r²SCAN run on SrCaYRuO6 (Pc) finished: calculated density = 5.20 g/cm³, signed distance to the hull of all other phases (positive above) = 17 meV/atom, cohesive energy per atom = 5.86 eV atom⁻¹
r²SCAN run on Ti3Pd2 (No. 139) finished: calculated density = 7.50 g/cm³, signed distance to the hull of all other phases (positive above) = 15 meV/atom, cohesive energy per atom = 4.93 eV atom⁻¹, density of states at the Fermi energy = 0.75 per eV per atom
r²SCAN run on half-Heusler VRuSb (F-43m) finished: calculated density = 8.39 g/cm³, signed distance to the hull of all other phases (positive above) = 14 meV/atom, cohesive energy per atom = 4.82 eV atom⁻¹
r²SCAN run on Li3MoO4 (Pmmn) finished: calculated density = 3.67 g/cm³, signed distance to the hull of all other phases (positive above) = 26 meV/atom, cohesive energy per atom = 4.95 eV atom⁻¹, density of states at the Fermi energy = 0.11 per eV per atom
r²SCAN run on Ba2NiH5 (P4/nmm) finished: calculated density = 4.57 g/cm³, signed distance to the hull of all other phases (positive above) = 1 meV/atom, cohesive energy per atom = 3.08 eV atom⁻¹
r²SCAN run on SrIr2In5 (Immm) finished: calculated density = 9.27 g/cm³, signed distance to the hull of all other phases (positive above) = 23 meV/atom, cohesive energy per atom = 3.90 eV atom⁻¹, density of states at the Fermi energy = 0.46 per eV per atom
r²SCAN run on Ca2Ge (Pnma) finished: calculated density = 3.05 g/cm³, signed distance to the hull of all other phases (positive above) = -75 meV/atom, cohesive energy per atom = 3.41 eV atom⁻¹
r2SCAN+rVV10 run on Ga8BiAs7 (No. 216) finished: calculated density = 5.70 g/cm³, signed distance to the hull of all other phases (positive above) = 37 meV/atom, cohesive energy per atom = 3.36 eV atom⁻¹
r²SCAN run on ordered Ba0.5Sr0.5O (No. 166) finished: calculated density = 5.57 g/cm³, signed distance to the hull of all other phases (positive above) = 23 meV/atom, cohesive energy per atom = 5.21 eV atom⁻¹
r²SCAN run on CaZrAs2 (No. 166) finished: calculated density = 5.06 g/cm³, signed distance to the hull of all other phases (positive above) = -98 meV/atom, density of states at the Fermi energy = 0.12 per eV per atom
r2SCAN+U run on TiV3O9 (No. 9) finished: calculated density = 2.85 g/cm³, signed distance to the hull of all other phases (positive above) = 45 meV/atom
r²SCAN run on FeNiP (P-62m) finished: calculated density = 7.16 g/cm³, signed distance to the hull of all other phases (positive above) = 12 meV/atom, cohesive energy per atom = 4.66 eV atom⁻¹, density of states at the Fermi energy = 0.42 per eV per atom